Within r²SCAN, a Na interstitial defect (Na<sub>i</sub>) in HfSiO<sub>4</sub> glass (mean over sites, Fermi level at the valence band's top, against bcc Na) (remark: the same calculation in HSE06 failed its lab check; a learned potential made the glass) is found to have a formation energy in charge state +1 of -4.57 eV and a formation energy in charge state 0 of -0.36 eV.